Computed values

GGA-PBE run on TaGe3 (I4/mmm) finished: density of states within about 0.2 eV of the Fermi energy = 0.684 states/eV per atom, average v_F = 5.554 10⁵ m/s
GGA-PBE run on niccolite (NiAs) finished: density of states within about 0.2 eV of the Fermi energy = 0.560 states/eV per atom
PBE+SOC run on Ti₂InC MAX phase, under an applied pressure of 2.5 GPa finished: density of states within about 0.2 eV of the Fermi energy = 0.307 states/eV per atom
GGA-PBE run on CdI2-type PdTe₂, -2.4% (0001) biaxial strain finished: density of states within about 0.2 eV of the Fermi energy = 0.522 states/eV per atom, average v_F = 6.340 10⁵ m/s, energy difference ΔE with respect to the unstrained lattice = 10.39 meV atom⁻¹, direction-averaged in-plane stress σ_ip (positive for tension) = -2.719 GPa
r²SCAN run on ScSe (P6₃/mmc, No. 194) finished: density of states within about 0.2 eV of the Fermi energy = 0.586 states/eV per atom, average v_F = 4.067 10⁵ m/s, Voigt–Reuss–Hill shear modulus = 52.47 GPa, isotropic Young's modulus in the Voigt–Reuss–Hill (VRH) scheme = 131.0 GPa, elastic constant C11 = 133.2 GPa, elastic constant C12 = 40.60 GPa
WC run on Nb₂HfCN₂ (I4/mmm, No. 139) finished: density of states within about 0.2 eV of the Fermi energy = 0.399 states/eV per atom
r2SCAN+rVV10 run on alpha-Ta₂C finished: density of states within about 0.2 eV of the Fermi energy = 0.222 states/eV per atom
WC run on SrAg₅ (P6/mmm, No. 191) finished: density of states within about 0.2 eV of the Fermi energy = 0.413 states/eV per atom
r²SCAN run on K (Im-3m), at 2 GPa finished: density of states within about 0.2 eV of the Fermi energy = 0.634 states/eV per atom, average v_F = 8.927 10⁵ m/s, direction-averaged Drude plasma frequency = 4.719 eV, ⟨ρλ⟩ (orientational average) = 18.70 10⁻¹⁶ Ω m²; vs measured: K (bcc, Im-3m) at ambient pressure: plasma energy 3.72 eV (optical)
vdW-DF-cx run on InAlNSb (R3m, No. 160), at the lattice parameters of InGaNSb finished: density of states within about 0.2 eV of the Fermi energy = 0.232 states/eV per atom
GGA-PBEsol run on AgSn₂ (Fm3̄m, No. 225), at the lattice parameters of PtSn₂ (remark: doubtful) finished: density of states within about 0.2 eV of the Fermi energy = 0.473 states/eV per atom, average v_F = 10.95 10⁵ m/s
optB88-vdW run on TaTiMo2 (P2/m), on the lattice of TaWMo2 finished: density of states within about 0.2 eV of the Fermi energy = 1.221 states/eV per atom, average v_F = 3.665 10⁵ m/s
LDA run on TiTaNbAl5 (P4/mmm) finished: density of states within about 0.2 eV of the Fermi energy = 0.367 states/eV per atom
r²SCAN run on B2 RuAl (Pm-3m), at 2.5 GPa finished: density of states within about 0.2 eV of the Fermi energy = 0.746 states/eV per atom, average v_F = 5.879 10⁵ m/s, direction-averaged Drude plasma frequency = 8.110 eV, ⟨ρλ⟩ (orientational average) = 5.500 10⁻¹⁶ Ω m²
rev-vdW-DF2 run on fcc Rb finished: density of states within about 0.2 eV of the Fermi energy = 0.904 states/eV per atom, average v_F = 7.101 10⁵ m/s, energy relative to bcc = -3.98 meV atom⁻¹
r²SCAN run on L10 NiCu (remark: doubtful) finished: density of states within about 0.2 eV of the Fermi energy = 1.009 states/eV per atom